* NbF3(NCO) + F⁺ + 2e⁻ channel in the electron ionization of gas-phase NbF4(NCO): CCSD(T)//ωB97X-D3(BJ) (remark: not checked against measurements) thermochemical threshold energy at 0 K 22.55 eV
* CCCHCC* dissociation to CCCCC* and H* on the Al/Co-terminated CoAl(110) surface at a preadsorbed I coverage of 3.3 nm⁻², slab area 0.91 × 10⁻¹⁴ cm² per cell: harmonic transition-state theory on optB88-vdW//rev-vdW-DF2 (remark: the same calculation in rev-vdW-DF2 missed its lab check on clean surfaces' barriers) log10 of the forward rate constant in s⁻¹ (200 °C) -8.6, log10 of the forward rate constant in s⁻¹ (300 °C) -4.7, log10 of the forward rate constant in s⁻¹ (400 °C) -1.9, log10 of the backward rate constant in s⁻¹ (300 °C, per site at unit coverages) -0.4